Simulation summary

- F on O's site in amorphous InGaZnO4 (cooled at 3 K/ps), at an O site originally bonded to Ga at 1.90 Å, Zn at 1.92 Å, Zn at 2.01 Å, In at 2.30 Å: r2SCAN (remark: a learned potential made the glass; not checked against measurements; one site in one model) ΔE_rxn of O vacancy filling (½F₂ reference, charge 0 → +1, EF = EC, negative when favored) -4.54 eV, ΔE_rxn of O vacancy filling (½F₂ reference, charge +2 → +1, EF = EC, negative when favored) -4.03 eV
- the reaction H2O* + O* → 2 OH* on Rh(111): harmonic transition-state theory on rev-vdW-DF2 (remark: this method missed its lab check on barriers; a lower minimum lies just before the saddle) log10 of the forward rate constant in site⁻¹ s⁻¹ at 200 °C and unit coverages 8.8, log10 of the forward rate constant in site⁻¹ s⁻¹ at 300 °C and unit coverages 9.2, log10 of the forward rate constant in site⁻¹ s⁻¹ at 400 °C and unit coverages 9.6
- gas-phase reaction Nb(tBu)F4 → NbF4 + tBu: ωB97M-V//PBE0-D3(BJ) (remark: not checked against measurements) bond-breaking enthalpy at 298 K 191.7 kJ mol⁻¹, reaction Gibbs free energy at 298 K and 1 bar 138 kJ mol⁻¹, reaction Gibbs free energy at 500 K and 1 bar 100 kJ mol⁻¹, reaction Gibbs free energy at 700 K and 1 bar 63 kJ mol⁻¹
- Zn and W co-doped wurtzite GaN (6.25% and 2.08% of cation sites, respectively), zero stress, one Ga₄₄Zn₃WN₄₈ special quasirandom structure (SQS): LDA (remark: not checked against measurements) open-circuit LA velocity along c, vL^D 7.77 km/s
- amorphous InGaZnO_x (In/Ga/Zn molar ratio 1/3/2), O atom (bonded to 1 In, 1 Ga and 2 Zn; 2.97 Å from the defect) at interstitial H (charge -1; as H on metal; nearest metals In at 1.8 Å, Zn at 2.0 Å, In at 2.8 Å, Ga at 2.9 Å and Zn at 3.2 Å): LAK on r²SCAN geometries (remark: such values missed their lab check; a learned potential made the glass; usually not the lowest form at this charge) ¹⁷O QCC (C_Q) 2.90 MHz
- 3C-silicon carbide [No. 216], B_C–V_C, in the lowest-energy configuration along its migration path: HSE06 (remark: not checked against measurements) V_rel (q = +1, EF = VBM) 4.0 Å³, relaxation volume ΔV_rel of the +1 charge state, Fermi energy at the conduction band edge 3.6 Å³
- BSG (Si₃₀B₈O₇₂, B:Si = 4:15), reaction B-O + NH3 → B-NH2 + H-O of one molecule with one B-O bond, for cleavage of one typical 1.36 Å bond between the B under attack (bound to 3 O) and the departing O (bound to 1 B and 1 Si, bond angle 143°): r²SCAN+rVV10 (remark: not checked against measurements; the glass is a bond-switching model) pre-reactive complex energy relative to the separated reactants (free molecule and empty glass) -0.85 eV
- Ge [Fd-3m], interstitial Ar at the coherent twin boundary on (111), charge 0, relative to its lowest site in the bulk: HSE06 on r²SCAN geometries (VASP) (remark: not checked against measurements) site energy at 0.0 Å from the fault center with 6 Ge neighbors -1.421 eV